First-principles data

[PET-MAD-S 1.6 (machine-learned potential)] hexagonal MgSn5 in P-62m, +0.75% uniaxial strain parallel to [0001] (remark: without LO-TO splitting): top zone-centre optical mode = 151 cm-1
[DFT (PBEsol)] tetragonal Al4N2PAs in P-42m: mean atomic volume = 15.2 A^3/atom
[PET-OMat-S (machine-learned potential)] Pb2SeS3 in Pm (remark: doubtful: the cell and its end members may not have kept one structure): mixing enthalpy with respect to Pnnm PbSe2 and Pnnm PbS2 = 5.869 meV per atom
[HSE06 hybrid DFT] Al2Ga2SbAs3 in Pmm2: calculated Eg = 1.20 eV
[SevenNet-0 (machine-learned potential)] cubic BNbO4 in F-43m, +1% equibiaxial strain in (001): strain energy per atom = 1.190 meV per atom, average in-plane stress (tensile positive) = 1.023 GPa
[r2SCAN meta-GGA] monoclinic In2Al4AsP3Sb2 in C2: average electron effective mass = 0.16 m_0
[PET-OMAD-S (machine-learned potential)] cubic SiAsN in P213: mean atomic volume = 12.1 A^3/atom
[revTPSS] orthorhombic MgNaN in Ama2: formation energy from the elements = 0.04 eV/atom
[HISS] Ga4BSb5 in I-4 (remark: doubtful): average electron effective mass = 0.26 m_0
[PET-OMat-S (machine-learned potential)] hexagonal AuZnGa in P-62m (remark: without LO-TO splitting): top zone-centre optical mode = 176 cm-1
[SCAN] WMoSiGe3 in Cm, +1% uniaxial strain along [100]: density of states within about 0.2 eV of the Fermi energy = 0.148 states/eV per atom
[DFT (PBEsol)] trigonal Mn5HgS2Te4 in P3m1 (remark: not the ground state): mean atomic volume = 27.3 A^3/atom
[HISS] monoclinic Sr2Ca2SiGeO8 in C2: isotropic aggregate VS = 3.214 km s⁻¹, Debye temperature from elastic constants = 441.1 K
[DFT (PBEsol)] cubic ScPtCuIn in F-43m, using the ScPtPdIn cell parameters: minimum optical phonon frequency ω_min at the Γ point (imaginary modes negative) = 73.01 cm-1, λ = 0.815, average distance an electron travels between collisions at 300 K = 3.208 nm
[DFT (PBEsol)] rhombohedral Ge4C in R3m: minimum optical phonon frequency ω_min at the Γ point (imaginary modes negative) = 48.48 cm-1
[DFT (PBEsol)] tetragonal CaNiSiGe2 in I4mm: mean atomic volume = 17.1 A^3/atom
[r2SCAN meta-GGA] Ti2ZnGe3 in Amm2, +2% biaxial strain in the (100) plane: a = 3.616 Å, cell parameter along the b axis = 3.745 Å, cell parameter along the c axis = 14.25 Å, mass per unit volume = 6.523 g/cm^3, average nearest-neighbor distance = 2.623 Å, min. Ti–1NN distance = 2.630 Å
[DFT (PBEsol)] monoclinic ScY2AlO6 in C2/m (remark: without LO-TO splitting): top zone-centre optical mode = 724 cm-1
[r2SCAN meta-GGA] trigonal CaAu2AgZn2 in P-3m1: minimum optical phonon frequency ω_min at the Γ point (imaginary modes negative) = 57.88 cm-1
[MACE-MPA-0 (machine-learned potential)] trigonal AlSnO3 in P-31m: C11 = 189.3 GPa, C12 = 78.57 GPa, C13 = 45.29 GPa, C33 = 127.7 GPa, C44 = -10.36 GPa
[r2SCAN meta-GGA] Mo2AlRh in Cmmm, on the lattice of Mo2IrRh: calculated Eg = 0.00 eV
[DFT (PBEsol)] tetragonal ZrRu2Zn in P4/mmm (remark: without LO-TO splitting): top zone-centre optical mode = 239 cm-1
[SG4] ZrCoSi2 in R-3m: density of states within about 0.2 eV of the Fermi energy = 0.558 states/eV per atom, average Fermi velocity = 4.165 10⁵ m/s, polarization-averaged intraband plasma energy = 4.491 eV, ħω_p,ab = 4.915 eV, unscreened plasma frequency along c = 3.492 eV, mean ρ0 × λ over crystal directions = 10.98 10⁻¹⁶ Ω m²
[DFT (PBEsol)] monoclinic Mg2C3 (dimagnesium tricarbide) in C2/m, under uniaxial strain of +3.6% in the [001] direction, other dimensions fixed: strain energy per atom = 6.916 meV per atom, σ_uniaxial (tensile > 0) = 5.689 GPa